First-principles data

VWPd4 (P4/mmm), (110) surface, 3.9 Å film by HSE06 (remark: doubtful: it includes the strain energy of another functional's geometry) -> surface energy 2.00 J/m2
hexagonal ZrO, zinc incorporated on the zirconium sublattice (6-fold site), 1 of 18 replaced by HSE06 -> density of states within about 0.4 eV of the Fermi level 0.197 states/eV per atom
BiBO₃ (#14), arsenic incorporated on the bismuth sublattice, 1 of 8 replaced by HSE06 -> calculated widest gap near the Fermi level 4.547 eV, calculated gap between filled and empty levels 4.547 eV
LuAgSn, (101̄0)-oriented film, ~8 Å thick by BEEF-vdW -> density of states within about 0.2 eV of the Fermi level 0.640 states/eV per atom
Cd₂HgTe₃ (#44) by r2SCAN+D3(BJ)-ATM -> volume 34.8 Å³/atom
Sr₂CaIr (#62), (010) facet, 9.7 Å thin film by vdW-DF3-opt1 (remark: doubtful: it includes the strain energy of another functional's geometry) -> surface energy 0.50 J/m2
GaB2NAs2 (P3m1), neutral B-on-Ga antisite, 54-atom cell by HSE06 -> calculated widest gap near the Fermi level 0.630 eV, calculated gap between filled and empty levels 0.630 eV
BaPt₂Ga₂, (100)-oriented film, ca. 9 Å thick, outermost gallium exchanged for indium by HSE06 -> work function 3.31 eV
Ti₄C₂O (#12), (001) facet, 4.6 Å thin film by BEEF-vdW (remark: doubtful: it includes the strain energy of another functional's geometry) -> surface energy 2.13 J/m2
Sn₄PbSe₅S (#12) by optB88-vdW (remark: doubtful: it includes the strain energy of another functional's geometry) -> formation energy -0.47 eV/atom
Cs₂SrMgBi₂ (#115), neutral vacant cesium site, 24-atom supercell by HISS -> net spin moment of the cell 1 μB, largest spin moment on one atom 0.292 μB
beta-ZrSi (Cmcm), (100) surface, 7.5 Å film by AM05 (remark: doubtful: it includes the strain energy of another functional's geometry) -> surface energy 2.59 J/m2
ordered LaGa₀.₅Al₃.₅ (#115), neutral vacant aluminum site (site 2 of 5), 30-atom supercell, referenced to the pure elements by PBEsol -> formation energy 0.57 eV
Ge4SeTe3 (Pm), Sb substituting for Se, 1 in 4 by SevenNet-l3i5 (machine-learned potential) -> substitution energy 0.87 eV
Y₄Zn₃Al (#47), hafnium incorporated on the yttrium sublattice (next to 2 Al and 6 Zn), 1 of 16 replaced by PBEsol -> density of states within about 0.4 eV of the Fermi level 0.777 states/eV per atom
Pb₂Sn₂SSe₃ (#99), (110) facet, 6.0 Å thin film by LDA -> ionization potential 4.43 eV
HP2-SiS₂, carbon incorporated on the sulfur sublattice (site 3 of 6), 1 of 24 replaced by r2SCAN+D3(BJ) -> net spin moment of the cell 2 μB, largest spin moment on one atom 1.021 μB
LaPdZn₂Si (#44) by r2SCAN+SOC -> formation energy -0.65 eV/atom
HfPt₃Se₆Te₂ (#156) by HSE06+D3(BJ) -> density of states within about 0.4 eV of the Fermi level 0.178 states/eV per atom
Cd₄SnGe₃As₈ (#5) by MS-PBEl -> formation energy -0.09 eV/atom
Mg12RhIn3 (P4/mmm), neutral H interstitial, 32-atom cell by r2SCAN -> density of states within about 0.4 eV of the Fermi level 0.391 states/eV per atom
AgCu₂ (#164), (112̄0) facet, 6.7 Å thin film by PET-MAD-S 1.6 (machine-learned potential) -> surface energy 1.36 J/m2
YNiGa₂ (#63) by MACE-MPA-0 (machine-learned potential) -> bulk modulus 84 GPa
LaRhNiGa₂ (#129), (100) facet, 6.4 Å thin film by BEEF-vdW -> work function 3.90 eV